Relaxed structures from a DFT study of Cu on Al's site at the Al core of the 30° Shockley partial in AlAs (F-43m)

They can include metastable forms and reference structures, such as a clean host or a free molecule. Learned potentials proposed many of the starting structures, and made any amorphous part.

The defect in the dipole's cell (Al287As288Cu), relaxed in r2SCAN:
576
Lattice="21.4726 -19.6914 0.9582 20.3661 19.6914 -0.876 0 0 16.0645" pbc="T T T"
As 12.513 9.417 -0.374
Al 14.85 10.23 -0.257
Al 28.77 10.237 -0.319
As 17.218 6.143 -0.202
As 24.189 6.132 -0.167
Al 26.502 6.947 -0.223
Al 19.544 6.954 -0.168
As 19.513 9.411 -0.189
As 26.466 9.404 -0.235
Al 21.834 10.225 -0.183
As 14.874 12.692 -0.239
As 21.833 12.684 -0.155
Al 17.206 13.512 -0.165
Al 24.147 13.499 -0.184
As 21.951 2.856 -0.081
Al 17.289 3.689 -0.132
Al 24.262 3.675 -0.102
As 17.27 15.971 -0.086
As 24.168 15.958 -0.111
Al 19.603 16.806 -0.058
Al 15.241 0.418 0.042
Al 22.079 0.4 0.046
As 12.995 -0.46 0.125
As 26.852 -0.4 0.09
Al 29.2 0.451 0.074
Al 19.907 -2.869 0.171
Al 13.017 -2.923 0.278
Al 26.935 -2.859 0.253
As 29.343 -6.954 0.391
As 31.699 -3.59 0.401
Al 10.744 -6.307 0.458
Al 31.668 -6.073 0.485
As 10.779 -3.895 0.465
As 8.401 -7.012 0.586
Al 6.101 -2.902 0.702
Al 34.072 -2.801 0.781
As 6.147 -0.428 0.843
Al 3.907 0.443 0.946
As 41.278 -0.423 1.047
As 34.188 -0.38 1.082
Al 38.976 0.407 1.099
As 4.235 2.886 1.196
Al 6.595 3.685 1.266
As 6.653 6.146 1.371
Al 34.558 3.785 1.456
As 34.606 6.23 1.497
Al 8.999 6.933 1.555
Al 11.346 10.262 1.611
As 11.442 2.819 1.664
As 32.305 2.993 1.716
As 13.708 6.139 1.711
Al 29.958 7.015 1.652
As 29.938 9.46 1.671
As 9.596 -0.614 1.751
Al 13.766 3.68 1.787
Al 27.72 3.689 1.846
As 20.709 6.134 1.848
As 27.665 6.15 1.78
Al 23.027 6.948 1.839
Al 16.04 6.956 1.793
As 16.022 9.416 1.765
As 22.993 9.406 1.822
Al 18.35 10.23 1.817
Al 25.308 10.219 1.781
As 18.363 12.691 1.845
As 25.299 12.675 1.808
As 18.461 2.863 1.899
As 25.42 2.858 1.912
Al 20.779 3.678 1.914
Al 20.686 13.509 1.864
As 20.738 15.97 1.943
Al 23.057 16.803 1.925
Al 25.573 0.402 2.03
As 16.309 -0.413 2.105
As 23.265 -0.42 2.055
Al 11.787 0.405 2.053
Al 18.614 0.41 2.062
Cu 32.318 0.684 2.102
As 18.768 -16.819 2.182
Al 21.078 -15.986 2.151
As 21.146 -13.525 2.236
Al 23.467 -12.706 2.248
As 21.086 -3.688 2.186
Al 16.441 -2.87 2.211
Al 23.405 -2.875 2.194
As 30.275 -0.394 2.232
Al 16.543 -12.673 2.293
As 16.54 -10.22 2.324
As 23.493 -10.245 2.28
Al 18.852 -9.412 2.28
Al 25.82 -9.43 2.327
As 18.828 -6.956 2.266
As 25.817 -6.968 2.304
Al 14.183 -6.163 2.346
Al 21.145 -6.144 2.252
As 14.142 -3.704 2.305
As 28.121 -3.684 2.295
Al 28.146 -6.145 2.375
Al 9.564 -3.015 2.391
Al 30.457 -2.834 2.371
As 30.495 -10.281 2.472
Al 11.895 -9.447 2.456
As 11.881 -6.999 2.49
As 32.836 -6.953 2.518
Al 7.24 -6.207 2.607
Al 35.179 -6.159 2.715
As 7.254 -3.755 2.66
Al 7.498 0.415 2.73
As 35.232 -3.701 2.782
Al 37.58 -2.881 2.882
As 2.838 -0.424 2.964
Al 0.544 0.418 3.016
Al 35.466 0.402 3.038
As 37.776 -0.423 3.072
As 7.819 2.824 3.26
As 35.692 2.864 3.401
Al 33.432 7.003 3.521
Al 10.189 3.591 3.605
Al 31.114 3.86 3.63
As 10.182 6.074 3.592
As 12.513 9.414 3.644
As 31.095 6.285 3.666
Al 12.512 6.939 3.697
Al 28.78 10.246 3.697
As 14.947 2.857 3.836
As 17.214 6.134 3.816
As 24.192 6.136 3.847
Al 26.502 6.962 3.789
As 19.516 9.409 3.828
As 26.471 9.418 3.781
Al 14.847 10.237 3.762
Al 21.838 10.226 3.834
As 14.865 12.703 3.779
Al 24.164 13.508 3.833
As 21.949 2.858 3.933
As 28.864 2.878 3.854
Al 17.28 3.676 3.889
Al 24.255 3.678 3.911
Al 19.54 6.949 3.85
As 21.846 12.688 3.861
Al 17.199 13.515 3.852
As 17.252 15.976 3.934
As 24.217 15.973 3.903
Al 19.583 16.804 3.96
As 19.8 -0.419 4.064
As 26.64 -0.437 4.093
Al 15.087 0.41 4.08
Al 22.1 0.403 4.051
Al 28.906 0.404 4.06
As 22.222 -16.812 4.156
Al 17.618 -15.989 4.204
Al 24.551 -15.984 4.17
As 17.61 -3.694 4.215
As 24.575 -3.702 4.227
Al 19.918 -2.874 4.186
As 12.749 -0.427 4.19
As 17.674 -13.524 4.285
As 24.625 -13.525 4.26
Al 19.986 -12.703 4.252
Al 26.958 -12.712 4.328
As 20.003 -10.242 4.285
As 26.993 -10.248 4.348
Al 15.376 -9.425 4.343
Al 22.323 -9.427 4.285
As 15.355 -6.971 4.338
As 22.306 -6.969 4.269
Al 17.664 -6.151 4.276
Al 24.63 -6.159 4.297
Al 12.959 -2.882 4.299
Al 26.899 -2.883 4.264
As 13.069 -10.246 4.433
As 29.338 -6.96 4.409
As 31.698 -3.638 4.419
Al 29.327 -9.434 4.456
Al 10.69 -6.147 4.483
Al 31.672 -6.115 4.505
As 10.646 -3.656 4.496
As 8.395 -6.992 4.603
Al 6.174 -2.9 4.715
Al 34.053 -2.857 4.773
As 6.435 -0.434 4.81
Al 32.086 0.658 4.838
Al 4.091 0.412 4.933
As 34.269 -0.397 5.055
As 41.188 -0.421 5.07
Al 38.885 0.417 5.118
As 4.266 2.869 5.204
Al 6.614 3.675 5.266
Al 34.557 3.735 5.415
As 6.663 6.139 5.375
As 34.579 6.187 5.507
As 32.244 2.976 5.589
Al 9.004 6.933 5.565
Al 11.348 10.259 5.631
As 11.399 2.789 5.706
As 13.697 6.12 5.733
Al 29.944 7.024 5.693
As 29.934 9.467 5.698
Al 13.744 3.655 5.814
Al 27.697 3.702 5.842
As 27.652 6.159 5.798
Al 16.033 6.946 5.809
As 16.019 9.409 5.778
As 22.993 9.402 5.839
Al 18.349 10.227 5.831
Al 25.307 10.214 5.801
As 25.294 12.669 5.831
As 18.467 2.861 5.914
As 25.403 2.86 5.93
Al 20.784 3.676 5.933
As 20.711 6.132 5.865
Al 23.029 6.945 5.856
As 18.364 12.688 5.855
Al 20.688 13.509 5.874
As 20.743 15.971 5.946
Al 23.062 16.808 5.924
As 30.21 -0.386 6.027
Al 18.628 0.408 6.048
As 16.33 -0.421 6.059
As 23.219 -0.429 6.094
Al 25.509 0.404 6.084
As 18.745 -16.816 6.204
Al 21.063 -15.986 6.172
As 21.076 -3.696 6.21
Al 16.441 -2.877 6.211
Al 23.392 -2.882 6.217
As 21.137 -13.525 6.254
Al 16.523 -12.696 6.305
Al 23.459 -12.702 6.266
As 16.527 -10.238 6.344
As 23.49 -10.242 6.297
Al 18.841 -9.425 6.298
Al 25.818 -9.429 6.346
As 18.819 -6.967 6.289
As 25.816 -6.967 6.32
Al 14.186 -6.17 6.346
Al 21.136 -6.154 6.272
As 14.142 -3.713 6.284
As 28.113 -3.68 6.307
Al 30.443 -2.83 6.346
Al 11.661 0.391 6.273
Al 11.894 -9.453 6.441
As 11.883 -7.006 6.438
Al 28.146 -6.146 6.394
As 30.497 -10.282 6.486
As 32.838 -6.957 6.544
Al 7.236 -6.219 6.637
Al 9.538 -3.012 6.629
Al 35.173 -6.14 6.734
As 7.232 -3.772 6.716
As 35.208 -3.667 6.815
Al 37.563 -2.87 6.902
As 2.86 -0.416 6.904
Al 0.557 0.419 6.975
Al 7.369 0.439 6.952
As 37.675 -0.403 7.101
Al 35.353 0.46 7.189
As 9.542 -0.606 7.252
As 7.782 2.859 7.298
As 35.632 2.901 7.433
Al 33.424 6.995 7.538
Al 10.167 3.61 7.636
As 10.175 6.087 7.611
Al 31.109 3.729 7.654
As 31.114 6.187 7.658
Al 12.51 6.942 7.715
As 12.514 9.416 7.662
Al 28.769 10.236 7.721
As 17.221 6.141 7.831
Al 26.497 6.949 7.818
As 19.515 9.41 7.844
As 26.465 9.405 7.803
Al 14.849 10.238 7.771
As 14.871 12.705 7.785
Al 24.148 13.497 7.85
As 14.971 2.859 7.85
As 28.838 2.885 7.853
Al 17.292 3.687 7.904
Al 24.257 3.675 7.94
As 24.186 6.131 7.87
Al 19.546 6.952 7.866
Al 21.836 10.223 7.851
As 21.834 12.682 7.878
Al 17.205 13.518 7.861
As 17.265 15.98 7.935
As 24.17 15.957 7.921
Al 29.008 0.444 7.998
As 21.947 2.854 7.958
Al 19.599 16.81 7.967
As 19.759 -0.418 8.094
As 26.717 -0.419 8.074
Al 15.245 0.417 8.077
Al 22.067 0.398 8.09
As 22.228 -16.814 8.161
Al 17.589 -15.99 8.222
Al 24.558 -15.986 8.173
As 17.591 -3.691 8.234
As 24.581 -3.696 8.241
Al 19.902 -2.874 8.205
As 12.998 -0.46 8.16
As 17.661 -13.527 8.302
As 24.628 -13.527 8.267
Al 19.978 -12.707 8.268
Al 26.964 -12.721 8.337
As 20.001 -10.246 8.301
Al 22.321 -9.429 8.302
As 22.309 -6.969 8.285
Al 17.65 -6.151 8.295
Al 24.632 -6.155 8.313
Al 13.018 -2.924 8.312
Al 26.904 -2.87 8.281
As 26.995 -10.254 8.362
As 13.047 -10.238 8.448
Al 15.362 -9.428 8.36
As 15.337 -6.969 8.357
As 29.339 -6.959 8.425
As 31.684 -3.606 8.423
Al 29.329 -9.435 8.471
Al 10.745 -6.309 8.493
Al 31.667 -6.092 8.516
As 10.78 -3.897 8.499
As 8.402 -7.013 8.623
Al 6.102 -2.902 8.735
Al 34.04 -2.814 8.835
As 6.148 -0.429 8.873
Al 3.907 0.443 8.973
As 41.24 -0.416 9.058
Al 38.928 0.415 9.099
As 34.182 -0.366 9.196
As 4.236 2.886 9.228
Al 6.596 3.686 9.299
As 6.654 6.146 9.403
Al 34.534 3.751 9.488
As 34.582 6.199 9.53
Al 9 6.934 9.588
Al 11.346 10.265 9.646
As 11.443 2.819 9.697
As 32.229 3.013 9.664
As 13.709 6.139 9.745
Al 29.963 6.991 9.689
As 29.943 9.441 9.704
As 9.597 -0.614 9.784
Al 13.766 3.68 9.821
As 27.667 6.141 9.816
Al 16.04 6.957 9.823
As 16.022 9.418 9.792
Al 18.35 10.233 9.847
Al 25.309 10.217 9.82
As 25.298 12.674 9.843
As 18.465 2.861 9.936
Al 27.727 3.682 9.896
As 20.711 6.133 9.885
Al 23.029 6.946 9.879
As 22.994 9.404 9.857
As 18.361 12.694 9.872
Al 20.685 13.512 9.893
As 30.074 -0.435 10.017
As 25.426 2.855 9.952
Al 20.785 3.676 9.956
As 20.735 15.973 9.968
Al 23.055 16.805 9.953
As 16.313 -0.414 10.142
As 23.264 -0.424 10.099
Al 11.787 0.404 10.086
Al 18.619 0.409 10.105
Al 25.571 0.399 10.086
As 18.743 -16.817 10.207
Al 21.063 -15.989 10.178
As 21.082 -3.692 10.221
Al 16.442 -2.872 10.245
Al 23.4 -2.879 10.232
As 21.137 -13.528 10.266
Al 16.524 -12.691 10.326
Al 23.461 -12.71 10.279
As 23.488 -10.249 10.312
Al 18.843 -9.422 10.312
As 18.822 -6.964 10.299
As 25.81 -6.975 10.335
Al 21.139 -6.15 10.286
As 14.142 -3.707 10.339
As 28.096 -3.696 10.324
As 16.53 -10.235 10.356
Al 25.816 -9.435 10.359
Al 14.182 -6.168 10.379
Al 28.138 -6.154 10.41
Al 9.564 -3.016 10.424
Al 30.42 -2.841 10.367
Al 32.212 0.664 10.35
As 30.496 -10.28 10.505
Al 11.896 -9.457 10.489
As 11.881 -7.007 10.523
As 32.838 -6.948 10.554
Al 7.24 -6.208 10.643
Al 35.182 -6.155 10.746
As 7.253 -3.756 10.695
As 35.236 -3.695 10.819
Al 7.497 0.415 10.761
Al 37.59 -2.882 10.915
As 2.83 -0.421 10.984
Al 0.535 0.421 11.028
As 37.814 -0.428 11.104
Al 35.515 0.38 11.183
As 7.819 2.824 11.293
As 35.662 2.859 11.449
Al 10.189 3.592 11.637
As 10.182 6.075 11.625
Al 33.437 6.995 11.566
Al 31.155 3.816 11.727
As 31.109 6.25 11.698
Al 12.511 6.941 11.73
As 12.512 9.417 11.677
Al 28.785 10.235 11.73
As 17.213 6.136 11.847
Al 26.513 6.951 11.833
As 26.475 9.41 11.816
Al 14.848 10.233 11.789
As 14.869 12.696 11.806
As 14.947 2.857 11.869
As 28.9 2.855 11.889
Al 17.279 3.677 11.922
As 24.201 6.131 11.885
Al 19.539 6.952 11.882
As 19.514 9.412 11.858
Al 21.836 10.229 11.866
As 21.843 12.691 11.892
Al 17.2 13.513 11.883
Al 24.161 13.511 11.864
As 24.213 15.976 11.933
As 21.963 2.857 11.974
Al 24.275 3.672 11.958
As 17.257 15.972 11.965
Al 19.587 16.805 11.99
As 19.817 -0.416 12.107
As 26.712 -0.424 12.128
Al 15.087 0.409 12.113
Al 22.124 0.403 12.106
Al 29.018 0.382 12.083
As 22.215 -16.81 12.18
Al 17.597 -15.992 12.237
Al 24.547 -15.983 12.198
As 17.614 -3.693 12.249
Al 19.922 -2.872 12.222
As 12.749 -0.428 12.222
As 17.668 -13.527 12.318
As 24.625 -13.523 12.29
Al 19.982 -12.705 12.283
As 20.001 -10.243 12.317
Al 22.322 -9.427 12.317
As 22.308 -6.967 12.302
Al 17.665 -6.15 12.31
Al 24.633 -6.155 12.331
As 24.581 -3.697 12.261
Al 12.958 -2.883 12.331
Al 26.906 -2.874 12.305
Al 26.959 -12.709 12.359
As 26.995 -10.244 12.38
Al 15.377 -9.428 12.378
As 15.357 -6.973 12.371
As 29.346 -6.949 12.44
As 31.707 -3.588 12.434
As 13.072 -10.253 12.467
Al 29.331 -9.425 12.488
Al 10.69 -6.15 12.514
Al 31.676 -6.077 12.53
As 10.646 -3.658 12.528
As 8.397 -7 12.635
Al 6.17 -2.898 12.746
Al 34.093 -2.849 12.839
As 6.428 -0.432 12.84
Al 4.084 0.414 12.96
Al 32.308 0.664 12.953
As 41.22 -0.423 13.096
As 34.459 -0.444 13.235
Al 38.928 0.418 13.153
As 4.263 2.87 13.232
Al 6.611 3.676 13.297
As 6.662 6.14 13.407
Al 34.58 3.751 13.499
As 34.599 6.203 13.552
Al 9.003 6.935 13.596
As 11.397 2.789 13.737
As 32.294 2.998 13.71
Al 29.964 7.004 13.732
As 29.942 9.451 13.729
Al 11.345 10.27 13.661
Al 13.742 3.655 13.845
As 13.696 6.12 13.764
As 27.672 6.138 13.835
Al 16.031 6.947 13.84
As 16.018 9.408 13.809
Al 25.307 10.214 13.831
As 18.468 2.863 13.945
Al 27.749 3.674 13.896
As 20.711 6.135 13.896
Al 23.03 6.947 13.887
As 22.992 9.404 13.87
Al 18.347 10.227 13.863
As 18.363 12.688 13.889
As 25.293 12.67 13.861
Al 20.686 13.51 13.907
As 25.442 2.855 13.974
Al 20.785 3.678 13.964
As 20.741 15.971 13.979
Al 23.06 16.809 13.957
As 16.331 -0.419 14.091
As 23.286 -0.417 14.141
As 30.323 -0.353 14.088
Al 18.629 0.41 14.08
Al 25.604 0.4 14.143
As 18.746 -16.811 14.23
Al 21.062 -15.983 14.199
As 21.088 -3.687 14.244
Al 16.442 -2.875 14.243
As 21.141 -13.522 14.283
Al 16.536 -12.684 14.345
Al 23.462 -12.698 14.297
As 23.494 -10.237 14.328
Al 18.849 -9.417 14.332
As 18.827 -6.958 14.321
Al 21.144 -6.145 14.305
As 14.143 -3.712 14.315
As 28.136 -3.667 14.337
Al 23.408 -2.873 14.254
Al 11.658 0.39 14.304
As 16.537 -10.228 14.379
Al 25.823 -9.422 14.377
As 25.824 -6.959 14.351
Al 14.187 -6.169 14.378
Al 28.155 -6.131 14.424
Al 30.469 -2.794 14.388
As 30.497 -10.279 14.518
Al 11.896 -9.453 14.473
As 11.884 -7.006 14.469
As 32.834 -6.943 14.572
Al 7.235 -6.219 14.665
As 7.23 -3.772 14.746
Al 9.536 -3.012 14.66
Al 35.182 -6.163 14.77
As 35.235 -3.711 14.855
Al 37.58 -2.877 14.942
As 2.867 -0.415 14.938
Al 0.567 0.42 15.013
Al 7.364 0.44 14.984
As 37.801 -0.421 15.157
As 9.539 -0.605 15.282
Al 35.505 0.426 15.291
As 7.779 2.859 15.329
As 35.679 2.894 15.489
As 10.173 6.087 15.643
Al 33.436 7.015 15.578
Al 10.165 3.609 15.667
As 31.132 6.199 15.713
Al 12.508 6.943 15.745
Al 31.188 3.739 15.777
As 14.969 2.86 15.88
As 28.905 2.884 15.919
As 19.768 -0.414 16.12
As 22.229 -16.811 16.19
Al 24.559 -15.985 16.204
Al 17.612 -15.983 16.264
As 17.68 -13.518 16.337
As 24.63 -13.525 16.298
Al 19.991 -12.699 16.302
As 20.011 -10.237 16.334
Al 22.33 -9.42 16.334
As 22.32 -6.959 16.318
Al 17.655 -6.144 16.326
Al 24.645 -6.143 16.345
As 17.595 -3.686 16.265
As 24.605 -3.681 16.275
Al 26.965 -12.719 16.369
As 26.997 -10.251 16.394
Al 15.369 -9.418 16.394
As 15.342 -6.961 16.389
As 13.053 -10.222 16.481
Al 29.331 -9.429 16.503
